Simulation summary

4H-silicon carbide [No. 186], As at the Si position paired with antisite C on the Si sublattice (AsSi–CSi), 4H polytype, +1 charge state, C1 symmetry | HSE06 at r2SCAN's lattice (remark: the defect has a further local mode, which wasn't calculated) | average C–C bond length over 4 bonds to the defect C 1.664 Å